Computed values

Calculations on an O atom (bonded to 3 In and 1 Zn; 3.06 Å from the defect) at an O vacancy holding one H (charge +1; as H on metal; the missing O was bonded to 2 In and 1 Zn; nearest metals In at 2.0 Å, Zn at 2.1 Å, In at 2.1 Å, Zn at 2.9 Å and Ga at 3.6 Å) in amorphous In-Ga-Zn oxide (In:Ga:Zn = 2:1:2) with r²SCAN (remark: such values missed their lab check; a learned potential made the glass) yield a ¹⁷O quadrupole coupling C_Q (eQV_zz/h) of -1.41 MHz and an asymmetry parameter η of the electric field gradient tensor of 0.74.